DFT results

RPA@r²SCAN predicts that RuF2Cl2 in No. 65 (remark: not the ground state; doubtful: it includes the strain energy of another functional's geometry) has a formation energy per atom of -1.11 eV atom⁻¹.